Simulation summary

Formula, Space group, System, Theory, Remark, Result
unpassivated silicon (100) in the p(2×2) tilted-dimer structure, -, "surface Si atom (bonded to 3 Si, and to Ga of the adsorbate; 0.1 Å below the adsorbate-free surface's top heavy atom) beside reacted GaCl3 (split into Ga (on Si) and 3 × Cl (on Si)), θ = 0.85 nm⁻²", r2SCAN on r2SCAN+rVV10 geometries, other products may be lower, "Bader atomic charge q(Si) in the electronic ground state 0.04 e; Bader charge on Si in the core-hole state, including the charge of the hole -1.25 e"
α-cristobalite SiO2(101) slab terminated by 2.4 Me3SiO and 2.4 OH groups per nm² of surface, -, "surface Si atom (bonded to O and 2 C, and to O of the adsorbate; 1.2 Å below the adsorbate-free surface's top heavy atom) beside reacted O3 (turned into CH3O3 (with CH3 from the slab, on Si)), θ = 0.61 nm⁻²", r2SCAN on r2SCAN+rVV10 geometries, one of several forms of this termination; other products may be lower, "Bader atomic charge q(Si) in the electronic ground state 2.99 e; Bader charge on Si in the core-hole state, including the charge of the hole 2.54 e"
β-silicon nitride, -, "bismuth replacing silicon, charge -1, atom: Si with 4 N at 1.62 to 1.78 Å, 2.9 Å from the defect", r2SCAN, -, ground-state q_Bader(Si) 3.07 e; Bader charge difference Δq of Si (defective minus pristine crystal) -0.01 e
Ir(111) surface with a 1/4 ML (2×2) oxygen overlayer in fcc hollow sites, -, "Si atom (bonded to 2 H, and to O and Ir of the surface) of intact adsorbed SiH2, θ = 0.98 nm⁻²", r2SCAN on r2SCAN+rVV10 geometries, "at best metastable, as a reacted form is lower; a bond of the surface opens", "Bader atomic charge q(Si) in the electronic ground state 2.55 e; Bader charge on Si in the core-hole state, including the charge of the hole 1.60 e; Bader electrons gained by the adsorbate upon core-hole creation (overestimates the charge transfer) 1.25"
clean NiSi(010) slab (Miller indices referred to the Pnma cell with b shortest), -, "surface Si atom (bonded to 4 Ni and Si, and to F of the adsorbate; 0.1 Å above the adsorbate-free surface's top heavy atom; one of 2 alike) beside reacted XeF2 (split into Xe (on Ni) and 2 × F (on Si)), θ = 0.89 nm⁻²", r2SCAN on r2SCAN+rVV10 geometries, "the thin slab distorts; the surface is metastable, as it has a lower form; other products may be lower", "Bader atomic charge q(Si) in the electronic ground state 1.05 e; Bader charge on Si in the core-hole state, including the charge of the hole 0.40 e"
sinoite (disilicon dinitride oxide), -, "titanium replacing silicon, charge 0, atom: Si with 1 O at 1.62 Å and 3 N at 1.72 Å, 3.2 Å from the defect", r2SCAN, -, ground-state q_Bader(Si) 3.12 e; Bader charge difference Δq of Si (defective minus pristine crystal) -0.01 e
"bare CoSi2(111), ending in a Si-Co-Si trilayer", -, "surface Si atom (bonded to 3 Co and 3 Si, and to C of the adsorbate; 0.1 Å below the adsorbate-free surface's top heavy atom) beside intact adsorbed Pt(MeCp)Me3, coverage 0.91 per nm²", r2SCAN on r2SCAN+rVV10 geometries, -, "Bader atomic charge q(Si) in the electronic ground state 0.69 e; Bader charge on Si in the core-hole state, including the charge of the hole -0.22 e"
4H-SiC, P63mc, "interstitial Si, 4H polytype, charge -2, on the Si site with 4 C at 1.88 to 1.89 Å", r2SCAN, leaves out electrons in basins with no nucleus, average Bader charge of 3 Si atoms 3.2 Å from the defect center 2.73 e; average Bader charge of 2 Si atoms 3.3 Å from the defect center 2.75 e; net atomic charge from Bader analysis for one C atom 3.6 Å from the center of the defect -2.71 e; net atomic charge from Bader analysis for one C atom 3.7 Å from the center of the defect -2.73 e; net atomic charge from Bader analysis for one C atom 4.7 Å from the center of the defect -2.76 e
monoclinic hafnia, -, "silicon replacing hafnium neighboring hydrogen in an interstitial position, charge +1, atom: Si with 4 O at 1.63 to 1.69 Å, part of the defect", r2SCAN, -, ground-state q_Bader(Si) 3.15 e
osmium (Os), P63/mmc, silicon on a lattice site, r2SCAN, -, net Bader charge of silicon 0.63 e; local magnetic moment on Si 0.0 Bohr magnetons; V_rel -1.1 Å^3; shortest Si-Os interatomic distance 2.68 Å
Mo(110)-(2×1) with 0.5 ML of O in threefold hollow sites, -, "Si atom (bonded to 2 H, and to 3 Mo of the surface) of intact adsorbed Si2H6, θ = 0.89 nm⁻²", r2SCAN on r2SCAN+rVV10 geometries, "partly dissociated, with a bond stretched by over 18%", "Bader atomic charge q(Si) in the electronic ground state 1.53 e; Bader charge on Si in the core-hole state, including the charge of the hole 0.62 e; Bader electrons gained by the adsorbate upon core-hole creation (overestimates the charge transfer) 1.23"
rhodium aluminide (RhAl), Pm-3m, "substitutional Si on the Al sublattice at an anti-phase boundary on (110), 1/2[1-11] translation, with the structure then moved off ideal parallel to the fault plane", r2SCAN, -, "Q_Bader(Si), site nearest the fault plane 0.56 e; distance between silicon and its closest atom, for Si on the site nearest the fault plane 2.484 Å; net atomic charge of Si from Bader analysis, far from the fault 0.71 e; shortest interatomic distance to Si at a site far from the fault 2.528 Å; relaxation volume far from the fault -1.2 Å^3"
zinc blende Si0.5Ge0.5, -, "hydrogen in an interstitial position, ordered alloy, charge state -1", r2SCAN, -, net atomic charge from Bader analysis for one Si atom 1.6 Å from the center of the defect 0.86 e; average Bader charge of 3 Si atoms 2.5 Å from the defect center 0.39 e; average Bader charge of 3 Ge atoms 2.7 Å from the defect center -0.37 e; average Bader charge of 3 Ge atoms 3.0 Å from the defect center -0.33 e; net atomic charge from Bader analysis for one Ge atom 4.2 Å from the center of the defect -0.26 e; average Bader charge of 4 Si atoms 4.5 Å from the defect center 0.37 e
amorphous Al2O3 with 7.2 OH per nm², -, "Si atom (bonded to N and 3 C) of intact adsorbed SiMe3(NMe2), coverage 0.90 per nm²", r2SCAN on r2SCAN+rVV10 geometries, "one small patch, and a learned potential made the glass; the surface is metastable, as it has a lower form", "Bader atomic charge q(Si) in the electronic ground state 2.84 e; Bader charge on Si in the core-hole state, including the charge of the hole 1.97 e; Bader electrons gained by the adsorbate upon core-hole creation (overestimates the charge transfer) 0.09"
ditungsten carbide (W2C), P-31m, silicon hopping between interstitial positions, r2SCAN, -, net Bader charge of the Si atom in the transition state 0.59 e; transition-state silicon magnetic moment 0.0 Bohr magnetons; V_rel (saddle point) 14.8 Å^3; closest Si-W contact in the saddle-point configuration 2.21 Å; closest Si-C contact in the saddle-point configuration 2.59 Å